Computed values

BaHfS3 [R-3c, #167] / LDA / calculated smallest direct gap: 1.102 eV
Mg4CdZnS6 [P2/m, #10] / HSE / calculated smallest direct gap: 2.794 eV
Li4OBrI [I4mm, #107] / r²SCAN / calculated smallest direct gap: 5.236 eV
CsKBr2 [Fm-3m, #225], in the unit cell of RbKBr2 / mTASK / calculated smallest direct gap: 8.367 eV
AuAlS2 [R-3m, #166], +1% equibiaxial strain in (0001) / HSE / calculated smallest direct gap: 3.083 eV
La2CCl2 [P-3m1], on the lattice of Gd2CCl2 / HISS / calculated smallest direct gap: 1.083 eV
RbKAu4P2 [I-4] / HSE / calculated smallest direct gap: 1.151 eV
NaAgCdSnS4 [I-4] / BLYP / calculated smallest direct gap: 0.718 eV
MgInAlO4 [R3m, #160], under uniaxial strain of -1% in the [0001] direction / r²SCAN50 / calculated smallest direct gap: 7.948 eV
4H-SiC, under uniaxial strain of +1.6% in the [11-20] direction / HSE / calculated smallest direct gap: 4.404 eV [lab value: unstrained SiC (cubic, F-43m): smallest direct gap = 6.0 eV (300 K)]
TlSrFCl2 [P21/m], on the lattice of TlCdFCl2 / mTASK / calculated smallest direct gap: 6.795 eV
Ag5BrI4 [I4/mmm, #139], -2% equibiaxial strain in (110) / DSH+SOC / calculated smallest direct gap: 3.310 eV
3R-MoS2, +3.6% shear, axes [1-100] and [0001] / HSE06+D3 / calculated smallest direct gap: 2.283 eV / energy relative to the unstrained cell: 1.075 meV/atom / shear stress: 0.565 GPa
SnTiS2Se2 [C2] / HISS / calculated smallest direct gap: 2.905 eV
InGa3Al2P6 [P3m1] / LDA / calculated smallest direct gap: 0.938 eV
Zn5Se3Te2 [Imm2, #44] / r²SCAN+D3(BJ) / calculated smallest direct gap: 1.550 eV